According to HISS, the Si_Ga–V_Ga pair in alpha-GaN (total magnetization (μB): 1 for q = -1, 0 for q = -2) (remark: such barriers missed their lab check, and real ones can be far lower) has a classical capture barrier from the configuration-coordinate curves (electron capture at charge -1) of 0.33 eV, a Marcus capture barrier (electron capture at charge -1) of 0.36 eV and a Marcus capture barrier (hole capture at charge -2) of 0.87 eV. According to r2SCAN with HSE06 band edges, Ce on Al's site in GaAl3P4 in P-43m (an ordered alloy, with the pure elements as reservoirs) (remark: not checked against measurements) has a formation energy with Fermi level in mid gap of 0.83 eV and a most stable charge with Fermi level in mid gap of 0.00 e. At the LAK ΔSCF on r2SCAN geometries level, an O atom (neighbours Ga at 1.84 Å (which has 4 O), Ga at 1.87 Å (4 O), Zn at 2.06 Å (2 O); 3.32 Å from the defect) at an O vacancy (charge 0; the missing O was bonded to 2 Ga and 2 Zn; nearest metals Zn at 1.6 Å, Zn at 1.6 Å, Ga at 1.9 Å, Ga at 2.5 Å and Ga at 3.5 Å) in amorphous gallium-zinc oxide (2:1 Ga:Zn) (remark: not checked against measurements; a learned potential made the glass) shows a core-level O 1s binding-energy shift (relative to its element's mean in the defect-free film) of 0.32 eV. At the r2SCAN level, an In atom (bonded to 6 O; 3.34 Å from the defect) at interstitial H (charge -1; as a hydroxyl; nearest metals In at 2.4 Å, In at 2.7 Å, In at 2.7 Å, In at 3.3 Å and In at 3.4 Å) in amorphous indium-zinc oxide (2:1 In:Zn) (remark: such values missed their lab check, which had only other elements; a learned potential made the glass; it may ionize in a larger cell; metals trap two of the electrons, and in HSE06 such forms are almost never as stable as charge +1) shows a quadrupole coupling C_Q of ¹¹⁵In of 213 MHz and a field-gradient asymmetry η of 0.49. According to ωB97X-D3(BJ), the transition state for the gas-phase ligand-exchange reaction GaH(CH3)2 + SiH4 → GaH2(CH3) + SiH3CH3 (S = 0 pathway) has a Ga-C distance (breaking bond) of 2.14 Å, a Ga-C Mayer bond order (breaking bond) of 0.55, a Si-H distance (breaking bond) of 1.70 Å, a Si-H Mayer bond order (breaking bond) of 0.44, a Ga-H distance (forming bond) of 1.67 Å and a Ga-H Mayer bond order (forming bond) of 0.45. According to r2SCAN, an In atom (bonded to 5 O; to 6 O without the defect; 2.18 Å from the defect) at an O vacancy (charge +2; the missing O was bonded to 2 In and 2 Zn; nearest metals Zn at 2.1 Å, In at 2.2 Å, In at 2.6 Å, Zn at 2.8 Å and Zn at 3.1 Å) in In-Ga-Zn oxide (amorphous, 5:1:6 metal atomic ratio) (remark: such values missed their lab check, which had only other elements; a learned potential made the glass) has a quadrupole coupling C_Q of ¹¹⁵In of 93 MHz and a field-gradient asymmetry η of 0.62. According to PBEsol ΔSCF on r2SCAN+rVV10 geometries, a surface O atom (bonded to H and 2 Zn; donating an H bond to O; 0.2 Å above the adsorbate-free surface's top heavy atom) beside the adsorbed product of the step O-ZnEt* + H2O2 → O-Zn(OEt)* + H2O (earlier: ZnEt2 binds at O-H and loses Et as C2H6) on hydroxylated w-ZnO(0001) with a bridging OH coverage of 5.6 nm⁻² (areal coverage of 0.92 per square nanometer) (remark: its lab check passed, but had no case like this; the slab has an unscreened polarization field; the slab's own field lowers the top's lines by roughly 0.2 eV against the substrate's; the product may have lower forms) has a core-level O 1s binding energy (from the vacuum level of the adsorbate-free surface, calibrated to one measured line) of 533.47 eV and a core-level O 1s binding-energy shift (relative to the substrate's own line) of -0.05 eV. According to HSE06, Ge on Al's site next to Ge on Al's site in alpha-Al2O3 in R-3c (charge -1, spin 1/2, about C1 symmetry, nucleus: Al with 6 O at 1.82 to 1.99 Å, 2.85 Å from the atom with the most spin) (remark: this charge is never the stable one) has a quadrupole coupling eQVzz/h of ²⁷Al of 3.24 MHz, a field-gradient asymmetry η of 0.58, a net spin on the atom (in its Voronoi cell) of -0.002 electrons, a net s spin on the atom (in its PAW sphere) of -0.001 electrons and a net p spin on the atom (in its PAW sphere) of -0.001 electrons.